GGA-PBE run on Fe8Co7Ni [P4/mmm], -3% biaxial strain in the (001) plane finished: net moment = 2.19 μB per atom
r2SCAN meta-GGA run on IrCu₂Al₆ [P2/m] finished: lattice constant a = 5.067 Å, lattice constant b = 4.230 Å, lattice constant c = 6.889 Å, density = 5.432 g/cm³, mean distance to the nearest neighbour = 2.500 Å, β of the conventional cell = 94.94 °
r2SCAN meta-GGA run on In₂AlN₃ [Imm2] finished: volume = 13.7 Å³ per atom
HSE06@PBE run on B3 ZrC finished: calculated smallest direct gap = 1.151 eV
PET-OMat-S+D3(BJ) (machine-learned potential) run on Na₂Si₂Se₅ [Cmcm], (100) biaxial strain, ε = -0.75% finished: volume = 25.5 Å³ per atom
PET-OMat-S (machine-learned potential) run on zinc-blende CdS [F4̄3m], [111] axis strained uniaxially by +0.75% finished: energy relative to the unstrained cell = 0.330 meV/atom, uniaxial stress, positive in tension = 0.530 GPa
r2SCANh run on C₃Si₂ [R3m] finished: calculated band gap = 1.10 eV
PET-OMat-S (machine-learned potential) run on AlBNSb [R3m] finished: elastic constant C44 = 37.41 GPa
r2SCAN meta-GGA run on Sr₄MnVO₈ [Cmmm] finished: largest spin moment on one atom = 3.640 μB
GGA-PBE run on Pb₂SeTe [P4/mmm], [110] axis strained uniaxially by -0.75% finished: lowest optical phonon at the zone centre (negative if imaginary) = -46.50 cm⁻¹
GGA-PBE run on LuCoMnO₄ [R3m], biaxially strained by -4.5% in the (0001) plane, cell otherwise fixed finished: density of states within about 0.2 eV of the Fermi level = 0.216 states/eV per atom, largest spin moment on one atom = 3.378 μB, mean in-plane stress, positive in tension = -19.02 GPa
vdW-DF-C09 run on Li₃As [Fm3̄m] finished: shear modulus (Hill average) = 36.26 GPa, Young's modulus (Hill average) = 84.85 GPa, elastic constant C11 = 64.17 GPa, elastic constant C12 = 32.19 GPa, elastic constant C44 = 62.14 GPa
GGA-PBE run on Mn4NiGe [P4/mcc] finished: lattice constant a = 5.687 Å, lattice constant c = 4.965 Å
PBE0@PBE run on In₂GaP₂As [Imm2] finished: calculated band gap = 1.83 eV
GGA-PBEsol run on HfSiC₂ [P6₃mc] finished: energy of formation = -0.06 eV per atom
revPBE run on ReIrCu₂As₆ [R3̄], P = 4 GPa finished: volume = 17.5 Å³ per atom
GGA-PBEsol run on Al₃GaP₂As₂ [Fmm2] finished: volume = 22.0 Å³ per atom
GGA-PBEsol run on Rb2Ni3S4 [Fmmm], -1.5% uniaxial strain along [010] (remark: doubtful) finished: mean electronic relative permittivity = 7.270, long-wavelength refractive index (mean over directions) = 2.696
revPBE run on CaZnO₂ [R3m] (remark: doubtful: it includes the strain energy of another functional's geometry) finished: energy of formation = -1.90 eV per atom
GGA-PBE run on InAlSb₂ [R3m], uniaxial [0001] strain of -3%, laterally clamped finished: mean distance to the nearest neighbour = 2.707 Å, shortest distance from In to its first shell of neighbours = 2.800 Å, longest distance from In to its first shell of neighbours = 2.819 Å
GGA-PBEsol run on InScN₂ [P4̄m2] finished: lowest optical phonon at the zone centre (negative if imaginary) = 159.6 cm⁻¹, mean electronic relative permittivity = 6.869
r2SCAN meta-GGA run on SnGe [P6₃/mmc] finished: volume = 24.1 Å³ per atom
SevenNet-0 (machine-learned potential) run on Y2LuScO6 [P3m1], -0.75% biaxial strain in the (0001) plane finished: volume = 12.9 Å³ per atom
DFT-LDA run on 1T-SnSe2 [P-3m1], +0.5% uniaxial strain along [1-100] finished: calculated band gap = 0.17 eV [experiment: unstrained SnSe2 (trigonal, P-3m1): band gap 0.97 eV (indirect)]